According to r²SCAN-D4//ωB97X-D3(BJ), the gas-phase dissociative electron attachment e⁻ + MgH(iPr) → MgH + iPr⁻ (remark: not checked against measurements) has a thermodynamic threshold energy at 0 K of 2.24 eV.
At the CCSD(T)//ωB97X-D3(BJ) level, the gas-phase EI fragmentation TaHF₂ + e⁻ → [TaF₂]⁺ + H + 2e⁻ (remark: not checked against measurements; a ground state's spin is unsure) shows a thermodynamic threshold energy at 0 K of 11.24 eV.
At the r²SCAN-D4//ωB97X-D3(BJ) level, the gas-phase ion-pair formation e⁻ + ZrCl2(OtBu) → ZrCl(OtBu)⁺ + Cl⁻ + e⁻ (remark: not checked against measurements) shows a thermodynamic threshold energy at 0 K of 8.03 eV.
According to ωB97M-V//ωB97X-D3(BJ), the gas-phase dissociative electron attachment e⁻ + SnMe3(NSi2H6) → SnMe2(NSi2H6) + CH3⁻ (remark: not checked against measurements) has a thermodynamic threshold energy at 0 K of 2.92 eV.
According to B2GP-PLYP-D3(BJ)//ωB97X-D3(BJ), the gas-phase dissociative ionization e⁻ + Ir(thd)(CO)2 → Ir(CO)2 + thd⁺ (rearranged) + 2 e⁻ (thd: 2,2,6,6-tetramethyl-3,5-heptanedionato) (remark: not checked against measurements) has a thermodynamic threshold energy at 0 K of 10.87 eV.
At the B2GP-PLYP-D3(BJ)//ωB97X-D3(BJ) level, the gas-phase ion-pair formation e⁻ + ZnH(iPr) → Zn(iPr)⁺ + H⁻ + e⁻ (remark: not checked against measurements) shows a thermodynamic threshold energy at 0 K of 9.33 eV.
At the CCSD(T)//ωB97X-D3(BJ) level, the gas-phase EI fragmentation TeO₂Br + e⁻ → [TeOBr]⁺ + O + 2e⁻ (remark: not checked against measurements) shows a thermodynamic threshold energy at 0 K of 11.33 eV.
At the r²SCAN-D4//ωB97X-D3(BJ) level, the gas-phase dissociative ionization e⁻ + PCl2(NEtMe) → PCl(NEtMe)⁺ + Cl + 2 e⁻ (remark: not checked against measurements) shows a thermodynamic threshold energy at 0 K of 10.03 eV.